First-principles data

* monoclinic BaThTe4 (C2/m): r²SCAN+rVV10 shear modulus 22.6 GPa, modulus of elasticity 57.3 GPa, transverse contraction ratio 0.27, theoretical density 6.89 g cm⁻³, bulk modulus −V(∂P/∂V) 40.1 GPa, universal elastic anisotropy index 0.87
* orthorhombic Sr3La3Au4 (Amm2): r2SCAN absorptive part of the interband relative permittivity at 0.5 eV 101, absorptive part of the interband relative permittivity at 0.75 eV 52, absorptive part of the interband relative permittivity at 1 eV 34, absorptive part of the interband relative permittivity at 1.25 eV 25, absorptive part of the interband relative permittivity at 1.5 eV 21, absorptive part of the interband relative permittivity at 2 eV 12
* monoclinic Y4Ga5Ge2 (P2/m): r2SCAN absorption cross section per particle volume (C_abs/V) for a small sphere immersed in water, 400 to 700 nm 14 μm²/μm³, absorption cross section per particle volume (C_abs/V) for a small sphere immersed in water, 700 to 1350 nm 6.5 μm²/μm³
* orthorhombic KTl (Cmce): r2SCAN second-order elastic constant C11 22.7 GPa, second-order elastic constant C12 2.3 GPa, second-order elastic constant C13 9.9 GPa, second-order elastic constant C22 22.1 GPa, second-order elastic constant C23 9.3 GPa, second-order elastic constant C33 18.2 GPa
* tetragonal LaRhAuGa2 (P4/nmm): r2SCAN shortest Rh–Ga distance 2.45 angstrom, shortest Au–Ga distance 2.65 angstrom, shortest La–Ga distance 3.33 angstrom
* orthorhombic Sr2Pt5Si4 (Fmmm): r2SCAN Fermi-level DOS projected onto Sr 4d orbitals (per eV per Sr atom) 0.40, Fermi-level DOS projected onto Pt 5d orbitals (per eV per Pt atom) 0.32, Fermi-level DOS projected onto Si 3p orbitals (per eV per Si atom) 0.44
* Ba2Au5Zn5 (Amm2): r2SCAN average Bader charge of Ba 1.33 e, average Bader charge of Au -0.84 e, average Bader charge of Zn 0.30 e
* trigonal ZrNi2P2 (P-3m1): r2SCAN free-carrier plasma energy without interband screening 4.11 eV, minimum unscreened ħω_p over polarizations 3.91 eV, lowest-energy plasmon 8.35 eV, solar absorptance of an opaque sample 46 %, VLT (10 nm film) 32 %, width of the photon-energy range with hyperbolic dispersion 0.00 eV
* monoclinic K3Yb(PO4)2 (C2/m): r2SCAN avg. Bader vol. (K) 19.0 Å^3, avg. Bader vol. (Yb) 12.3 Å^3, avg. Bader vol. (P) 2.8 Å^3, avg. Bader vol. (O) 16.5 Å^3
* monoclinic PtSb (P21/m): r2SCAN worst-axis resistivity scaling figure of merit ρ_0 × λ 12.4 ×10⁻¹⁶ Ω m²
* triclinic FeP2TeO8 (P-1): r²SCAN+U Te 5p orbital occupancy per atom 1.8, mean energy of the filled tellurium 5p states measured from the valence band edge -6.97 eV, O 2p orbital occupancy per atom 4.9, mean energy of the filled oxygen 2p states measured from the valence band edge -4.70 eV
* BaMgZnBi2 (P3m1): r²SCAN+rVV10 size of the Mg NMR quadrupolar coupling C_Q 0.620 MHz, Mg NQR frequency ν_NQR (highest line) 0.186 MHz, principal EFG component V_zz at the Zn site -0.38 ×10²¹ V/m², quadrupole asymmetry parameter for zinc 0.00, size of the Zn NMR quadrupolar coupling C_Q 1.12 MHz, Zn NQR frequency ν_NQR (highest line) 0.336 MHz
* orthorhombic Na2Os2O7 (Imma): r2SCAN DOS at E_F with SOC 0.18 per eV per atom, cohesive energy with SOC 4.83 eV per atom
* monoclinic Ba5Sb2O2 (C2/m): r²SCAN+rVV10 shifted to the HSE06 gap RI at 589 nm (along b) 3.33, principal refractive index at 589 nm (axis inclined 47° to c) 3.70, refractive index at 589 nm for light polarized at 31° to a 3.90
* triplite (Mn2(PO4)F): r²SCAN+U b-axis hole effective mass 1.6 m₀, m_h at 17° to the (100) plane normal 13 m₀
* cubic ErCu4Cd (F-43m): r2SCAN shear modulus 56.1 GPa, modulus of elasticity 145 GPa, transverse contraction ratio 0.30, theoretical density 9.88 g cm⁻³, bulk modulus −V(∂P/∂V) 118 GPa, universal elastic anisotropy index 0.12
* Mg2CuGa6 (C2/m): r2SCAN g(E_F) 0.33 per eV per atom
* monoclinic La6GeSb2Te3 (C2/m): r²SCAN+rVV10 shear modulus 32.8 GPa, modulus of elasticity 82.9 GPa, transverse contraction ratio 0.26, theoretical density 6.29 g cm⁻³, bulk modulus −V(∂P/∂V) 58.6 GPa, universal elastic anisotropy index 1.8
* tetragonal AgSiBO4 (I-4): r2SCAN avg. Bader vol. (Ag) 18.4 Å^3, avg. Bader vol. (Si) 2.8 Å^3, avg. Bader vol. (B) 1.1 Å^3, avg. Bader vol. (O) 13.9 Å^3
* tetragonal CuNiIO6 (P42nm): r2SCAN principal EFG component V_zz at the Cu site 1.07 ×10²¹ V/m², quadrupole asymmetry parameter for copper 0.07, size of the Cu NMR quadrupolar coupling C_Q 5.69 MHz, Cu NQR frequency ν_NQR (highest line) 2.85 MHz, principal EFG component V_zz at the Ni site 0.62 ×10²¹ V/m², quadrupole asymmetry parameter for nickel 0.37
* hexagonal ErTmH2I4 (P-6m2): r²SCAN+rVV10 n-type DOS effective mass 3.4 m₀, effective DOS N_c (T = 300 K) 1.6e+20 cm⁻³, energy distance from the lowest conduction band to the next 0.43 eV, hole effective mass 1.0 m₀, hole DOS effective mass 1.8 m₀, effective density of states at the valence band edge at 300 K 6.2e+19 cm⁻³
* tetragonal Rh2ZrAl (I4/mmm): r2SCAN shortest Rh–Al distance 2.73 angstrom, shortest Rh–Zr distance 2.73 angstrom
* Na3SmTb2S6 (C2/m): HSE06 (remark: 4f levels left out) calculated min. direct gap 3.50 eV
* cubic RhPdInSn (F-43m): r2SCAN DOS at E_F with SOC 0.44 per eV per atom
* MgCu2Ga (Fm-3m): r2SCAN Fermi-level DOS projected onto Cu 3d orbitals (per eV per Cu atom) 0.062, Fermi-level DOS projected onto Ga 4s orbitals (per eV per Ga atom) 0.050, Fermi-level DOS projected onto Ga 4p orbitals (per eV per Ga atom) 0.41
* orthorhombic Y6Sn5 (Ibam): r2SCAN cell volume per atom 28.1 Å3/atom
* cubic Zr6CuAu (Pm-3): r2SCAN color coordinate L* 85, CIELAB red-green coordinate a* -1, b* (CIELAB color) 5, C* (CIELAB color) 5
* hexagonal Ca3ZnGa3Ge2 (P-62m): r2SCAN g(E_F) 0.28 per eV per atom
* MnGa (I41/amd): r2SCAN cell volume per atom 14.1 Å3/atom
* La6Sn2BiTe3 (C2/m): r²SCAN+rVV10 avg. Bader vol. (La) 25.1 Å^3, avg. Bader vol. (Sn) 45.1 Å^3, avg. Bader vol. (Bi) 45.8 Å^3, avg. Bader vol. (Te) 44.7 Å^3
* C14 YMg2: r2SCAN real dielectric function ε_1(633 nm) -3.1, Im(ε) at 633 nm 9.1
* RhIr3Ge4 (Pm): r2SCAN color coordinate L* 73, CIELAB red-green coordinate a* 3, b* (CIELAB color) -2, C* (CIELAB color) 4